Calculated properties

| Compound | Symmetry | System | Theory | E_strain [meV per atom] | Average in-plane stress (tensile positive) [GPa] |
|---|---|---|---|---|---|
| Ni2Si3W | Pmc21, no. 26 | (100) in-plane biaxial strain of +1.5% | PET-OMAD-S (machine-learned potential) | 3.410 | 2.860 |